{"formula": "rhombohedral yttrium oxyfluoride", "sg": "R3̄m, #166", "case": "B at the F position", "xc": "r²SCAN with HSE06 band edges", "remark": "the host's gap may be too narrow", "(+/2+) level relative to the valence band maximum [eV]": 4.26, "(+/2+) level's depth below the conduction band minimum [eV]": 2.38, "(0/+) level relative to the valence band maximum [eV]": 4.68, "(0/+) level's depth below the conduction band minimum [eV]": 1.96, "(2-/0) level relative to the valence band maximum [eV]": 5.11, "(2-/0) level's depth below the conduction band minimum [eV]": 1.53}
{"formula": "gas-phase dissociative attachment (e + TiCl₃(OCH₂CF₃) → OCH₂CF₃⁻ + TiCl₃)", "xc": "r²SCAN-D4//ωB97X-D3(BJ)", "remark": "not checked against measurements", "E_th (thermochemical, 0 K) [eV]": 1.76}
{"formula": "monoclinic HfO2", "sg": "P21/c", "case": "La on Hf's site", "xc": "HSE06", "remark": "not checked against measurements", "most positive thermodynamically stable charge state [e]": 1, "lower end of the stable charge-state range [e]": -1}
{"formula": "(001)-oriented polar orthorhombic HfO₂ (space group Pca2_1) between short-circuited (110)-oriented tungsten electrodes", "case": "6 cation planes thick, bcc W strained to fit the film, abrupt single-domain model, polarization counted from cubic fluorite, at the interface that the polarization points away from", "xc": "r²SCAN+rVV10", "remark": "not checked against measurements", "interfacial separation (outermost film cations to first electrode plane) [angstrom]": 2.80, "out-of-plane buckling of the electrode's atomic layer adjacent to the film [angstrom]": 0.24, "net charge of the nearer electrode half by Bader partitioning, normalised to interface area [e/nm²]": 3.28, "avg. Bader charge, outermost film O [e]": -1.25, "Δz_max of the film's O beyond its outermost cations [angstrom]": 1.48}